crystal, symmetry, case, method, remark, maximum zone-center phonon frequency (no LO-TO splitting) [1/cm]
Sr2Zn2O2SeTe, P3m1, -, GGA-PBEsol, without LO-TO splitting, 579
Lu (lutetium), P63/mmc, +2% biaxial strain in the (11-20) plane, HSE06, without LO-TO splitting, 115